Computed values

dielectric-dependent range-separated hybrid r2SCAN predicts that an adatom of H on free-standing monolayer SnS (puckered) has a stable charge state at midgap Fermi level of 1 e, a highest stable charge state of 1 e and a lowest stable charge state of -1 e.
r2SCAN+rVV10 gives Cl substitutional at the S site of freestanding single-layer 2H-WS$_{2}$ a stable charge state at midgap Fermi level of 1 e.